Within r²SCAN+rVV10, Rb₂PdBr₄ (rubidium tetrabromopalladate(II)) (space group No. 123) is found to have a calculated band gap of 1.50 eV.

Within DFT-r2SCAN, Yb₂P (space group No. 166) (remark: the magnetic order is undecided) is found to have a largest local moment of 0.31 Bohr magnetons, a μ_0M_s of 0.13 T, a spin polarization ratio at the Fermi energy (absolute value) of 95 % and a magnetic energy difference ΔE = E_other − EFM (lowest-energy other order) of 6 meV per magnetic atom.

Within Boltzmann equation in r²SCAN, arsenopyrite-type rhodium diphosphide is found to have a relative coherence contribution to the lattice thermal conductivity at 300 K (BTE, r2SCAN) of 0.0 % and an average κL at 300 K (BTE, r2SCAN) of 43.48 W/mK.

Within DFT-r2SCAN, ScSn3 (space group Cmcm) is found to have a crystallographic density Dx of 6.75 g/cm³, a decomposition energy ΔEd (compound minus competing phases) of 26 meV per atom, a cohesive energy (E_coh) of 3.78 eV/atom and a density of states at the Fermi level of 0.37 per eV per atom.

Within DFT-HSE06, AuBi₂PrO₄ (space group No. 123) (remark: 4f levels left out) is found to have a calculated Eg (direct) of 1.25 eV.

PbScBr4F (space group C2/m) was studied in DFT-HSE06, where its calculated band gap equals 3.77 eV.

TaNa₂CsO₄ (space group No. 152) was studied in DFT-r2SCAN, where its enthalpy of formation equals -2.44 eV/atom.

SnPtNb (space group No. 216) was studied in r²SCAN, from the optical spectrum, where its intraband plasma frequency equals 2.45 eV.

TaI₂ClF₆ (space group No. 15) was studied in DFT-r2SCAN, where its cell volume per atom equals 23.6 Å³/atom.

Within DFT-r2SCAN, spinel cadmium thioindate is found to have a magnetization M of 0.00 μB per atom.

Hg₈Sb₃O₄F₁₅ (space group No. 1) was studied in DFT-r2SCAN, where its magnetization M equals 0.00 μB per atom.

Within DFT-HSE06, Bi2HfWO8 (space group C2) is found to have a calculated Eg (direct) of 4.29 eV.

PbTe (space group Pm-3m) was studied in r²SCAN+rVV10, where its calculated band gap equals 0.00 eV. When PbTe (NaCl type, Fm-3m) is measured, the band gap is 0.29 eV (at L).

Within r²SCAN+rVV10 with independent particles and r²SCAN+rVV10's gap, BeZn₃Te₄ (space group No. 160) is found to have a high-frequency dielectric constant ε∞ in the independent-particle approximation of 7.85 and a spread of the absorption onset energy E_onset between polarisations of 0.12 eV.

Within DFT-r2SCAN, TiScN₂ (space group No. 166) is found to have a magnetization M of 0.00 μB per atom.

Within DFT-r2SCAN, Be₂ZnN₂ (space group No. 166) is found to have a DOS effective mass of electrons mde of 1.46 m0, an effective electron mass mn* in the direction of lowest mass of 0.34 m0, an electron effective mass in the heaviest direction of 0.48 m0, a splitting between the lowest and next conduction bands at the conduction band minimum of 5.00 eV, a DOS effective mass md* for holes of 2.10 m0 and a minimum eigenvalue of the hole effective-mass tensor of 1.02 m0.